| crystal | symmetry | case | theory | remark | result |
|---|---|---|---|---|---|
| BCl$_3$ adsorption on Ge(100)-2×1 with a single Cl on each atom of every dimer | - | non-dissociative adsorption, θ = 0.78 nm⁻² | r2SCAN+rVV10 | - | sum of the net atomic Bader charges over the adsorbate 0.00 e; ΔE$_{vac}$ on adsorption 0.03 eV |
| bare cubic TaN(100), distorted | - | B atom (in B2H6; bonded to 4 H, and to Ta of the surface) of reacted B2H6 (rearranged), coverage 0.65 per nm² | PBEsol ΔSCF on r2SCAN+rVV10 geometries | not checked against measurements; the thin slab distorts; the surface is metastable, as it has a lower form; the slab is probably too thin, so it may be 0.4 eV off; other products may be lower | B 1s XPS chemical shift vs. B bonded to 4 H and B in B$_2$H$_6$ vapor with the adsorbate-free substrate's work function added -3.85 eV |
| low-density non-crystalline InGaZnO$_4$ (mass density 5.53 g/cm³) | - | O atom (bonded to 2 Ga at 1.77 to 1.78 Å), quenched sample no. 7, free of defects | r2SCAN | such values missed their lab check; a learned potential made the glass | electric quadrupole coupling constant C_Q of the O-17 nucleus 5.01 MHz; asymmetry parameter of the nuclear quadrupole interaction 0.82 |
| Al-terminated CsCl-type NiAl(100) roughened by a half-monolayer strip of its own atoms between two straight steps | - | step-step distance approx. 14.3 Å, in-plane cell area 82 Å² | r2SCAN | not checked against measurements | k∥-conserving fraction of electron reflection 0.36; interband reflection fraction for electrons 0.09 |
| MoHF$_5$* dissociation to MoF$_5$* + H* at the (110) surface of molybdenum | - | - | r2SCAN+rVV10//rev-vdW-DF2 | this method puts whole depositions too far uphill | ΔE$_{rxn}$ (species adsorbed separately) -0.86 eV |
| Al(NMe2)3 adsorbed on hydroxylated monoclinic HfO2(-111), with 2.3 terminal OH and 2.3 bridging OH per nm² | - | coverage 0.76 per nm², intact | ωB97M-V//r2SCAN+rVV10 | not checked against measurements; counts from the monomer, though the vapour can be largely dimers | E$_{slab}$+ads − E$_{slab}$ − E$_{ads}$,free -3.71 eV |
| an O vacancy with added S near the interface of amorphous Al2O3 on amorphous InGa3Zn2O8 | - | 0.3 Å into the amorphous InGa3Zn2O8 from interface 1 | HISS | one site in one model; a metastable level in HSE06; includes a wider rearrangement of the stack; the same calculation in HSE06 missed its lab check | +1/0 trap level above the valence band edge of amorphous InGa$_3$Zn$_2$O$_8$ 1.54 eV |
| single gas-phase pair of neutral Sr and Ta atoms | - | lowest unrestricted SCF solution located | scalar-relativistic LDA | unlike r2SCAN's | N↑ − N↓ at 1.2 Å separation 1; N↑ − N↓ at 1.8 Å separation 1; N↑ − N↓ at 2 Å separation 1 |
| gas-phase dissociative electron attachment e⁻ + VMe2 → VMe⁻ + CH3 | - | - | ωB97M-V//ωB97X-D3(BJ) | not checked against measurements | thermochemical threshold at 0 K 1.81 eV |
| bare Ru(0001) | - | methoxo(methyl)bis(methylcyclopentadienyl)hafnium adsorbed on a full inhibitor layer of butylphosphonic acid (bound by BuPO3H2 → PC4H10O3* + ½ H2; 5.7 per nm²), 1.57 nm² cell, gas at 10 Pa | transition-state theory on optB88-vdW//r2SCAN+rVV10 | not checked against measurements; the reference layer relaxed to a lower form; with estimated vibrations | log10 of the equilibrium fractional coverage by the intact molecule at 250 °C, ignoring reactions -7.1 |
| gaseous SiMeCl2 | - | name: dichloro(methyl)silicon | B2GP-PLYP-D3(BJ)//ωB97X-D3(BJ) | not checked against measurements | IP_vert 8.44 eV; adiabatic ionization energy 7.23 eV; electron affinity at the fixed neutral geometry 1.22 eV; vertical electron detachment energy of the anion 2.88 eV |
| a free-standing (010) film of 12 cation layers cut from polar orthorhombic (Pca21) ZrO2 | - | polar axis c, bare | r2SCAN+rVV10 | not checked against measurements; the k-mesh can miss a band edge | electron affinity (EA) based on the bulk conduction band edge, averaged over the top and bottom surfaces 3.16 eV |
| bare Si(100) in the p(2×2) buckled-dimer reconstruction | - | Si atom (in C4H13N2Si; bonded to H and 2 N, and to Si of the surface) of reacted SiH(NMe2)3 (split into C4H13N2Si (on Si) and C2H6N (on Si)), coverage = 0.85/nm2 | HSE06 ΔSCF on r2SCAN+rVV10 geometries | its lab check passed, but had no case like this; other products may be lower | Si 2p3/2 binding energy (referenced to the vacuum level of the adsorbate-free surface, calibrated to one measured line) 106.29 eV; Si 2p3/2 chemical shift referenced to the substrate's own Si 2p3/2 line 2.00 eV |
| iridium (Ir) | Fm-3m, No. 225 | (111) CTB | r2SCAN | not checked against measurements | fault energy per unit area 203 mJ/m²; unrelaxed fault energy 208 mJ/m² |
| amorphous oxide with a metal composition of In:Ga:Zn = 2:1:2 | - | O atom (bonded to 2 In and 1 Zn; 2.85 Å from the defect) at an O vacancy holding one H (charge +1; as H on metal; the missing O was bonded to 3 In and 1 Zn; nearest metals Zn at 1.8 Å, In at 2.2 Å, In at 2.4 Å, In at 2.6 Å and In at 3.2 Å) | r2SCAN | such values missed their lab check; a learned potential made the glass | electric quadrupole coupling constant C_Q of the O-17 nucleus -2.97 MHz; asymmetry parameter of the nuclear quadrupole interaction 0.32 |
| cubic yttrium(III) oxide | - | point defect W$_{\mathrm{Y}}$, at the 8a Wyckoff position with 6 O nearest neighbours, average distance 2.28 Å | DD-RSH-CAM | spin-orbit coupling matters here, and is left out; less sure for a partly filled d or f shell; the carriers may be the host's own; a charge may not be stable; the host's gap may be too wide | (0/−1) defect level above the top of the valence band 6.65 eV; (0/−1) defect level below the bottom of the conduction band 0.43 eV |
| Ge in place of Zr at the 180° domain wall on (010) in polar orthorhombic (Pca21) ZrO2 | - | with the tetragonal pattern kept and the polar layers in register, charge 0, defect at (0, 0, 0) of the non-polar parent's cell, one defect per 54 Å² of wall | HSE06 on r2SCAN+rVV10 geometries | not checked against measurements | abs(E$_{domain}$ 1 − E$_{domain}$ 2) of the defect 0.000 eV |
| 4H-silicon carbide | P6$_3$mc, No. 186 | point defect O$_{\mathrm{i}}$, 4H polytype, charge state -1, S = 1/2, approximately Cs symmetry | r2SCAN on HSE06 geometries | this charge is never the stable one; probably depends on the cell's size | total spin population on the C atoms 0.31 electrons; total spin population on the O atoms 0.01 electrons; total spin population on the Si atoms 0.68 electrons |
| β-Si3N4(0001) with 6.0 NH2 and 6.0 NH per nm² | - | O atom (in O2; bonded to O, and to Si of the surface; accepting an H bond from N) of reacted O3 (split into O2 (on Si) and H2NO (with NH2 from the slab, with no bond to the surface)), coverage 0.67 per nm² | PBEsol ΔSCF on r2SCAN+rVV10 geometries | its lab check passed, but had no case like this; other products may be lower; less sure, as electrons probably drifted into a level that the hole pulls down | O 1s binding energy (referenced to the vacuum level of the adsorbate-free surface, calibrated to one measured line) 536.84 eV |
| wurtzite cadmium selenide | - | point defect C$_{\mathrm{Se}}$ | HSE06 | spin-orbit coupling matters here, and is left out | (+2/0) defect level above the top of the valence band 0.53 eV; (+2/0) defect level below the bottom of the conduction band 1.06 eV; (0/−1) defect level above the top of the valence band 0.73 eV; (0/−1) defect level below the bottom of the conduction band 0.86 eV |
| the gas-phase dissociative ionization e⁻ + FeBr(CO)3 → FeBr(CO)2 + CO⁺ + 2 e⁻ | - | - | PBE0-D3(BJ)//ωB97X-D3(BJ) | not checked against measurements; a ground state's spin is unsure | thermochemical threshold at 0 K 14.78 eV |
| Ir$_2$Si | Pnma, No. 62 | r2SCAN-relaxed structure, b < a < c | HSE06 | - | areal ballistic conductance for transport normal to the (001) plane 0.307 ×10¹⁵ S/m²; areal ballistic conductance for transport normal to the (100) plane 0.440 ×10¹⁵ S/m²; areal ballistic conductance for transport normal to the (010) plane 0.437 ×10¹⁵ S/m²; areal ballistic conductance for transport normal to the (110) plane 0.440 ×10¹⁵ S/m²; areal ballistic conductance for transport normal to the (101) plane 0.394 ×10¹⁵ S/m²; areal ballistic conductance for transport normal to the (011) plane 0.422 ×10¹⁵ S/m² |
| aluminum nitride (AlN) | - | point defect Au$_{\mathrm{Al}}$, BTE-RTA, T = 300 K, q = -2, n$_{def}$ = 1e20 cm⁻³, carrier-phonon scattering not included | HSE06 (partly with r2SCAN force constants) + T-matrix and Boltzmann transport | the same calculation in r2SCAN missed its lab check on dopants that give free carriers; the defect's scattering is probably a little low; may not be converged in the phonon mesh; from a small supercell, whose images affect the defect strongly | cut-off frequency below which phonon modes account for 50% of the lattice heat conduction 5.4 THz; MFP below which phonons contribute 50% of the lattice thermal conductivity 93 nm |
| single interstitial Sr atom in a-SiO$_2$ | - | q = +1 e, Fermi level in mid-gap, arithmetic mean over the global-minimum sites of the cells | r2SCAN | not checked against measurements; a learned potential made the glass; charge or spin leaves the guest in some cells | solution energy with bulk strontium as the reference state -1.16 eV; solution energy with a gas-phase Sr atom as reference -2.99 eV |
| single gas-phase pair of neutral Na and As atoms | - | zero of energy at infinitely separated atoms, lowest electronic state obtained | scalar-relativistic PBE0 | not checked against measurements | E$_{int}$ at R = 0.5 Å 733.5 eV; E$_{int}$ at R = 0.6 Å 432.4 eV; E$_{int}$ at R = 0.7 Å 258.5 eV; E$_{int}$ at R = 0.8 Å 153.5 eV; E$_{int}$ at R = 0.9 Å 93.17 eV; E$_{int}$ at R = 1 Å 58.54 eV |
| atomic F adsorbed on hydroxylated α-Al2O3(0001), with 15.3 bridging OH per nm² | - | adsorbate loading of 0.73 per nm² | r2SCAN+rVV10 | at best metastable, as a reacted form is lower in r2SCAN+rVV10 | energy cost of deforming the surface to its adsorbed geometry 0.28 eV; ΔE$_{int}$ of the deformed adsorbate and slab -1.66 eV; nonlocal vdW term of the adsorption energy -0.07 eV; ZPE change on adsorption 0.03 eV; highest adsorbate harmonic frequency 276 1/cm |
| gaseous CHBr3 | - | name: tribromomethane | binary-encounter-Bethe (BEB) theory on Hartree-Fock orbitals with an ωB97M-V threshold | not checked against measurements | total electron impact ionisation cross-section at 12 eV 0.441 Å²; total electron impact ionisation cross-section at 15 eV 2.53 Å²; total electron impact ionisation cross-section at 20 eV 5.94 Å²; total electron impact ionisation cross-section at 30 eV 10.2 Å²; total electron impact ionisation cross-section at 50 eV 13.2 Å²; total electron impact ionisation cross-section at 70 eV 13.6 Å² |
| Heusler ScAu$_2$In | - | r2SCAN-relaxed structure | HSE06 | - | areal ballistic conductance for transport normal to the (001) plane 0.616 ×10¹⁵ S/m²; areal ballistic conductance for transport normal to the (110) plane 0.625 ×10¹⁵ S/m²; areal ballistic conductance for transport normal to the (111) plane 0.670 ×10¹⁵ S/m² |
| HCl adsorbed at 4.5 nm⁻² on hydroxylated bixbyite In$_2$O$_3$(111) bearing 3.4 bridge-bonded OH per nm² | - | 1.78 nm² supercell | r2SCAN+rVV10 | a rebuilt layer, which a real surface needn't reach; from a provisional projection | baseline mean ICOHP per surviving In–O back bond, prior to modification, surface In that goes on to bond 1 added Cl -3.63 eV; bond-averaged ICOHP for intact back bonds from surface In with 1 added Cl to neighboring O, after modification -3.41 eV |
| gaseous CoClBr⁺ | - | cation of: bromochlorocobalt | ωB97M-V//ωB97X-D3(BJ) | - | ground-state 2S + 1 value 5 |
| amorphous In-Ga-Zn oxide (In:Ga:Zn = 3:1:1) | - | O atom (bonded to 4 In at 2.15 to 2.30 Å), defect-free, quenched sample 2 | HSE06 on r2SCAN geometries | such values missed their lab check; a learned potential made the glass | electric quadrupole coupling constant C_Q of the O-17 nucleus 3.87 MHz |
| diffusion of the Si vacancy along the coincidence interface of Si-terminated CoSi2(111) with N-terminated WC-type TaN(0001) | - | 7:12 lattice match, 10.9° rotation, strains of -2.2% and -2.2% in TaN | PBEsol | the same calculation in r2SCAN missed its lab check; an idealized interface; a lower structure may exist; the clean interface may be only metastable | defect segregation energy, E$_{seg}$, from the CoSi$_2$ bulk to the boundary (negative for attraction) -1.67 eV |